1. Al on Si's site near the interface of SiO2 on the polar faces of 4H-SiC, 0.6 Å into the 4H-SiC from interface 1, the Si face, (0001), of 4H-SiC against SiO2: HISS (remark: one site in one model; the same calculation in HSE06 missed its lab check) transition level above valence band of 4H-SiC (0/-1) 0.43 eV